First-principles data

Task: estimate the r2SCAN+rVV10 result for Pnma Sb2Se3(100) on P63/m Si3N4(10-10).
Answer: work of separation 0.745 J/m2, closest atomic contact across the interface 2.06 Å and interface dipole Δ -1.25 eV

Task: estimate the r2SCAN+rVV10 result for P6/mmm YGa2(10-11) on P63/mmc PtSn(10-10).
Answer: work of separation 1.94 J/m2, closest atomic contact across the interface 2.61 Å and contact potential difference -0.361 eV

Q: What does r2SCAN+rVV10 give for an YB2(11-20) (P6/mmm)/CrSb(10-10) (P63/mmc) junction?
A: The work of separation is 1.88 J/m2, the closest atomic contact across the interface is 2.40 Å and the contact potential difference is -2.00 eV.

Q: What does r2SCAN+rVV10 give for an InGaP2(100) (P-4m2) [zincblende (110)]/Ag2SeO4(011) (Fddd) junction?
A: The work of separation is 1.21 J/m2, the closest atomic contact across the interface is 2.20 Å and the interface dipole Δ is -0.252 eV.

Task: estimate the r2SCAN+rVV10 result for a MgB2(10-11) (P6/mmm)/Nb5Se4(110) (I4/m) junction.
Answer: work of separation 1.48 J/m2, closest atomic contact across the interface 2.16 Å and contact potential difference -0.208 eV

Task: estimate the r2SCAN+rVV10 result for P-4m2 InGaP2(001) [zincblende (100)] on Pnma Sr2Si(001).
Answer: work of separation 1.39 J/m2, closest atomic contact across the interface 2.38 Å and interface dipole Δ 2.13 eV

Task: estimate the r2SCAN+rVV10 result for Fm-3m BaTe(100) on Pm-3m Ca3BiN(100).
Answer: work of separation 0.808 J/m2, closest atomic contact across the interface 2.58 Å and interface dipole Δ 0.103 eV

Q: What does r2SCAN+rVV10 give for a NiSi2(111) (Fm-3m)/WS2(0001) (P63/mmc) junction (remark: this method failed a lab check: work of separation)?
A: The work of separation is 0.390 J/m2.

Q: What does r2SCAN+rVV10 give for P21/m HfSe3(001) on F-43m SiC(110)?
A: The work of separation is 0.378 J/m2, the closest atomic contact across the interface is 2.54 Å and the interface dipole Δ is -0.777 eV.

Q: What does r2SCAN+rVV10 give for an In(110) (I4/mmm)/Tm(10-11) (P63/mmc) junction, fit 3?
A: The work of separation is 2.51 J/m2, the closest atomic contact across the interface is 3.20 Å and the contact potential difference is 0.789 eV.

Task: estimate the r2SCAN+rVV10 result for a Pt(110) (Fm-3m)/AgIn5Se8(001) (P-42m) junction (remark: this method failed a lab check: work of separation).
Answer: work of separation 1.81 J/m2

Task: estimate the r2SCAN+rVV10 result for a BaZrO3(100) (Pm-3m)/LaN(100) (Fm-3m) junction.
Answer: work of separation 1.29 J/m2, closest atomic contact across the interface 2.27 Å and interface dipole Δ 1.21 eV

Q: What does r2SCAN+rVV10 give for an InSbS3(001) (Pnma)/PbTe(111) (Fm-3m) junction?
A: The work of separation is 0.271 J/m2, the closest atomic contact across the interface is 3.07 Å and the interface dipole Δ is 0.235 eV.

Q: What does r2SCAN+rVV10 give for a Ta2AlC(0001) (P63/mmc)/Ru2Si(001) (Pnma) junction?
A: The work of separation is 5.47 J/m2, the closest atomic contact across the interface is 2.49 Å and the contact potential difference is 0.486 eV.

Q: What does r2SCAN+rVV10 give for a LaCu2(10-10) (P6/mmm)/Cu(111) (Fm-3m) junction, fit 2?
A: The work of separation is 2.93 J/m2, the closest atomic contact across the interface is 2.34 Å and the contact potential difference is -1.17 eV.

Task: estimate the r2SCAN+rVV10 result for an YB2(11-20) (P6/mmm)/Ba2Nb5O9(001) (P4/mmm) junction.
Answer: work of separation 1.78 J/m2, closest atomic contact across the interface 2.22 Å and contact potential difference -0.0595 eV